We ran PET-OMat-S+D3(BJ) (machine-learned potential) on TiGeO4 (space group #65) (biaxially strained by -1.6% in the (001) plane) and found that its cell volume per atom is 9.9 Å³/atom.